DFT (r2SCAN) predicts that a H interstitial paired with B replacing Al in aluminium nitride (charge -1, atom: B with 1 H at 1.22 Å and 3 N at 1.63 to 1.64 Å, part of the defect) has a Bader charge of B (ground state) of 2.08 e. r2SCAN+rVV10 predicts that the reaction SiH2Cl* → SiH* + HCl(g) (elimination from an adsorbed fragment; the group's Cl leaves with one of its own H atoms) at the two atoms of one dimer (Ge-SiH2Cl and Ge-H) on otherwise H-covered Ge(001)-2×1 (2.56 nm² cell) has a Cl-H distance at the transition state (a bond that the reaction forms) of 1.58 Å, a Si-Cl distance at the transition state (a bond that the reaction breaks) of 2.76 Å, a Si-H distance at the transition state (a bond that the reaction breaks) of 1.65 Å and a lower bound on the transition state's imaginary frequency of 611 cm-1. DFT (r2SCAN) gives monoclinic ZrO2 (P21/c) alloyed with Si at 6.25% of the metal sites (polar-phase (001) in-plane lattice, ε_∥ = -2%, this phase in its lowest-energy epitaxial orientation, single quasirandom Zr30Si2O64 supercell) (remark: not checked against measurements; the monoclinic phase is strongly distorted) a shortest edge of the pseudocubic cell of 4.958 Å, a middle edge of the pseudocubic cell of 5.222 Å and a longest edge of the pseudocubic cell of 5.453 Å. ωB97X-D3(BJ) gives gaseous AsOBr2 (name: dibromooxoarsenic) a zero-point energy of 0.124 eV.